Computed values

PBEsol on rescaled r2SCAN geometries gives a freestanding (11-20) thin film (t = 0.65 nm) of MoP (P-6m2) (slab of 4 atomic layers, ordered H adlayer (5.6 atoms/nm²) on the top surface) (remark: not checked against measurements) an adsorption energy per H atom (against ½ H2, negative if bound, without zero-point energy) of -0.69 eV. r2SCAN ΔSCF predicts that an In atom (with a share of the trapped electrons; neighbours O at 2.15, 2.20, 2.22, 2.32 and 2.48 Å; nearest metal In at 2.82 Å; 3.98 Å from the defect) at interstitial H (charge -1; as a hydroxyl; nearest metals In at 2.5 Å, In at 2.6 Å, In at 2.7 Å, In at 2.8 Å and In at 2.9 Å) in amorphous In2O3 (remark: not checked against measurements; a learned potential made the glass; it may ionize in a larger cell; metals trap two of the electrons, and in HSE06 such forms are almost never as stable as charge +1; includes a lasting rearrangement of the glass; without the cell's charged background, about 0.2 eV higher per unit of positive charge) has a core-level In 3d binding-energy shift (relative to its element's mean in the defect-free film) of -0.07 eV. r2SCAN+rVV10 predicts that the band of the Si-O stretch of OH bonded to Si (the lower in wavenumber of 2 such; one mode per cell) at the reacting site after the step O-H* + Hf(NEtMe)4 → O-Hf(NEtMe)3* + HNEtMe on amorphous SiO2 slab bearing 4.1 OH per square nanometer of surface (cell area 1.5 nm²) (remark: one small patch, and a learned potential made the glass; the product may have lower forms) has a mean length of the stretching bonds of 1.626 Å and a Cartesian force constant between the bond's two atoms (along the bond) of 25.9 eV/Å². r2SCAN+rVV10 predicts that a Cl atom (bonded to Ti) of intact adsorbed TiCl4 on bare anatase TiO2(101) (coverage 0.86 per nm²) has a bond length Cl-Ti of 2.22 Å and a height above the adsorbate-free surface's top heavy atom of 3.4 Å.